First-principles data

1. reaction Ru(CH2CHCH2)2(cod)* → Ru(CH2CHCH2)(CH2CHCH)(cod)* + H* on Ru(0001) precovered with 7.5 CO per nm², 1.59 nm² cell, cod: 1,5-cyclooctadiene: harmonic transition-state theory on rev-vdW-DF2 (remark: this method missed its lab check on clean surfaces' barriers; any barrier to entering the layer is left out; may be too fast, as any rise to the separated fragments isn't counted) log10 of the probability of reaction per impinging gas molecule at 300 °C, provided the layer does not block it 0.0
2. Mo(N(CH3)2)4* → Mo(CH3NCH2)(N(CH3)2)3* + H* over Mo(110) at 5.7 preadsorbed CH3 per nm², 1.75 nm² surface supercell: harmonic transition-state theory on r2SCAN+rVV10//rev-vdW-DF2 (remark: the same calculation in rev-vdW-DF2 missed its lab check on clean surfaces' barriers; any barrier to entering the layer is left out; may be too fast, as any rise to the separated fragments isn't counted) log10 of the probability of reaction per impinging gas molecule at 300 °C, provided the layer does not block it -5.4